First-principles data

Calculations on an H atom (neighbours In at 1.78 Å (which has 5 O), In at 2.03 Å (4 O); nearest O at 2.54 and 2.55 Å) at an O vacancy holding one H (charge -1; as H on metal; the missing O was bonded to 2 In and 1 Zn; nearest metals Zn at 1.4 Å, Ga at 1.5 Å, In at 2.4 Å, Zn at 2.9 Å and Zn at 3.5 Å) in amorphous InGaZnO4 (cooled at 3 K/ps) with HSE06 on r2SCAN geometries (remark: such values missed their lab check, which had only other elements; a learned potential made the glass; metals trap two of the electrons, and in HSE06 such forms are almost never as stable as charge +1) yield a ²H C_Q of 0.053 MHz and an EFG asymmetry parameter η of 0.48.